{"compound": "HgGeN2", "space_group": "P3m1", "method": "MACE-MPA-0 (machine-learned potential)", "mean atomic volume [A^3/atom]": 14.3}